DFT results

When the P–P complex (P(Si)–P(C)) in 4H-CSi (4H polytype, charge +1, spin 1/2, on the hexagonal site of C and the quasi-cubic site of Si, about Cs symmetry, nucleus: Si with 4 C at 1.88 to 1.89 Å, 2.77 Å from the atom with the most spin, mean of 2 alike) is calculated with r²SCAN on HSE06 geometries (remark: this charge is never the stable one; the isotropic part lacks core polarization), the ²⁹Si isotropic hyperfine coupling constant is -16.6 MHz and the axial spin-dipolar term b of the ²⁹Si A-tensor (A∥ = a_iso + 2b) is -0.99 MHz.
When the Fe–Au complex (Feᵢ–Au(Si)) in c-Si (charge +1, spin 1, about Cs symmetry, nucleus: Si with 4 Si at 2.35 to 2.41 Å and 1 Fe at 2.66 Å, 2.66 Å from the atom with the most spin) is calculated with PBEsol on HSE06 geometries (remark: another electronic state than HSE06's; may be spin-contaminated; the isotropic part lacks core polarization), the ²⁹Si isotropic hyperfine coupling constant is -3.94 MHz and the axial spin-dipolar term b of the ²⁹Si A-tensor (A∥ = a_iso + 2b) is -1.60 MHz.